Calculated properties

Q: What does ωB97M(2)//PBE0-D3(BJ) give for the gas-phase reaction AsH2(hmds) → AsH + SiMe3(NHSiMe3) (hmds: bis(trimethylsilyl)amido) (remark: not checked against measurements; the products need a change of spin)?
A: The ΔH^‡(298 K), single step is 184.3 kJ/mol.

Task: estimate the r2SCAN-D4//PBE0-D3(BJ) result for the gas-phase reaction SiMe3(NHiPr) → SiMe3(NH2) + propene (remark: not checked against measurements).
Answer: ΔH^‡(298 K), single step 276.0 kJ/mol

Task: estimate the CCSD(T)//PBE0-D3(BJ) result for the gas-phase reaction Be(OiPr)2 → BeH(OiPr) + Me2CO (remark: not checked against measurements; the saddle lies below the separated products).
Answer: ΔH^‡(298 K), single step 168.6 kJ/mol

Task: estimate the r2SCAN-D4//ωB97X-D3(BJ) result for the reaction TiBr<sub>4</sub>(g) + Si<sub>2</sub>Cl<sub>6</sub>(g) → Ti(SiCl<sub>3</sub>)Br<sub>3</sub>(g) + SiBrCl<sub>3</sub>(g) (remark: not checked against measurements).
Answer: activation enthalpy at 298 K relative to the separated reactants on the singlet surface 230.6 kJ/mol

Task: estimate the PBE0-D3(BJ) result for the gas-phase reaction IrCl(PF3)2 + NH3 → Ir(NH2)(PF3)2 + HCl (remark: not checked against measurements; the saddle lies below the separated products; the barrier from the reactants' complex may be much higher).
Answer: enthalpy of activation, ΔH‡, at T = 298 K for a single step, with separated reactants as the zero of enthalpy 46.4 kJ/mol and S(TS) − ΣS(separated reactants) at 298 K and 1 bar, one step -148 J/(mol K)

Task: estimate the ωB97M-V//ωB97X-D3(BJ) result for the gas-phase oxidative addition Rh(hfac)(CO)2 + SiH4 → RhH(SiH3)(hfac)(CO)2 (hfac: hexafluoroacetylacetonate) (remark: this method missed its lab check on activation energies).
Answer: activation enthalpy at 298 K relative to the separated reactants on the singlet surface 48.4 kJ/mol

Task: estimate the PW6B95-D3(BJ)//ωB97X-D3(BJ) result for the gas-phase reaction Hf(CH3O)(MeCp)2(CH3) + cyclo[NHSiH2NHSiH2] → Hf(cyclo[NSiH2NHSiH2])(CH3O)(MeCp)2 + CH4 (second reactant: a molecular model of a silazane ring of two Si; surface modeled: silicon nitride) (remark: not checked against measurements; a structure keeps a stray imaginary mode).
Answer: activation enthalpy at 298 K relative to the separated reactants on the singlet surface 51.9 kJ/mol

Task: estimate the PBE0-D3(BJ)//ωB97X-D3(BJ) result for the gas-phase abstraction Ru(EtCp)(dmpd) + CH3 → Ru(CH3C(CH2)CHC(CH2)CH2)(EtCp) + CH4 (dmpd: 2,4-dimethylpentadienyl) (remark: the same calculation in ωB97M-V missed its lab check on activation energies).
Answer: enthalpy of the doublet transition state relative to the separated reactants at 298 K 27.4 kJ/mol